First-principles data

We ran revTPSS on SnGeSi2O8 in P3 (remark: doubtful: it includes the strain energy of another functional's geometry) and found that its formation energy is -2.10 eV atom⁻¹. When CrRh2O4 in Fd-3m is calculated with MACE-MPA-0 (machine-learned potential), the atomic volume is 11.8 Å^3/atom. We ran PBEsol on ordered Cs0.5Rb0.5Br in P4/mmm and found that its density is 4.322 g/cm^3, its average nearest-neighbour interatomic distance is 3.614 angstrom, its cell length a is 5.902 angstrom, its c is 4.171 angstrom and its average distance from the Br site to its 8 nearest neighbors is 3.614 angstrom. We ran r²SCAN+SOC on a nanosheet of HfTe2I2 and found that its electron affinity is 4.09 eV. When ordered GeS0.5Se1.5 in P3m1 is calculated with PBE+D3(BJ), the density is 5.314 g/cm^3, the average nearest-neighbour interatomic distance is 2.526 angstrom, the cell length a is 3.549 angstrom, the c is 11.87 angstrom and the average distance from the Ge site to its 6 nearest neighbors is 2.533 angstrom. We ran SCAN on Rb3ScCl6 in Fm-3m (remark: doubtful) and found that its electron band mass is 2.47 mₑ. When CaZnO2 in P3m1 is calculated with PBE, the formation energy is -2.06 eV atom⁻¹. When Mg2Cd6S3Se5 in Cm is calculated with MACE-MPA-0 (machine-learned potential), the bulk elastic modulus is 43 GPa. When ordered Sn0.5Si0.5HfO4 in P2 is calculated with LDA (remark: doubtful), the harmonic average of the effective mass of holes over crystal directions is 1.960 mₑ. We ran r2SCAN on LaSi2NbO8 in I-4m2 (keeping the YSi2NbO8 lattice) (remark: doubtful) and found that its electron band mass is 2.70 mₑ. We ran PBE on ordered Mg0.25Zn0.75S0.5Se0.5 in P3m1 ([0001] axis strained uniaxially by -0.75%) and found that its cell length a is 3.996 angstrom, its c is 13.02 angstrom, its density is 4.081 g/cm^3, its average nearest-neighbour interatomic distance is 2.422 angstrom, its shortest Se–X distance (X in the first shell) is 2.459 angstrom and its longest Se bond length in the first coordination shell is 2.514 angstrom. We ran PBE on Mo6IrPt in Pm-3 (+1.12% [110]/[001] shear strain) and found that its average nearest-neighbour interatomic distance is 2.564 angstrom, its shortest Ir–X distance (X in the first shell) is 2.786 angstrom and its longest Ir bond length in the first coordination shell is 2.800 angstrom.